Simulation summary

When HfTi3N4 [P4/mmm] is calculated with DFT (r2SCAN), the formation energy from the elements is -1.9 eV atom⁻¹.